DFT results

PtIBrCl (C2) | r2SCAN | alloy formation enthalpy from the C2/c parent compounds PtI2Br and PtBrCl2 -3.333 meV per atom
NbSnS4 (C2/m), sheet, 1 layer | rev-vdW-DF2 | calculated bandgap 0.0 eV
awaruite (Ni3Fe), Pd on the Fe site, site fraction 1/8 | PBEsol | DOS within ~0.4 eV of EF 0.936 states/eV per atom | spin polarisation in the vicinity of the Fermi level -51.75 % | total magnetic moment per cell 33.92 Bohr magnetons | largest on-site spin moment 2.884 Bohr magnetons
Zr3NbPd2 (110) (P4/mmm), 9.5 Å thin film | r²SCAN+D3(BJ) | work function Φ 3.9 eV
Fe5Ni6Ge, thin film exposing the (001) face, thickness t ≈ 10 Å (ordered-cell indices) | PBEsol | a-axis lattice constant 3.525 angstrom | length of lattice vector b 7.089 angstrom | nearest-neighbor distance averaged over all atoms 2.438 angstrom | separation of the outermost nuclei along the surface normal 8.903 angstrom
RbNiC2N2Br (I4/mmm), neutral Ni vacancy (next to 4 N), 28-atom cell, from the pure elements | r2SCAN (remark: doubtful) | E_form 4.2 eV
Fe4Pt2Pd2Ni (100) (C2/m), 21.5 Å thin film | PBEsol | total magnetic moment per atom 1.5 μB/atom
Fe2Co3 (R-3m), (10-11) surface, 8.5 Å film | PBEsol (remark: not the ground state) | total magnetic moment per atom 2.0 μB/atom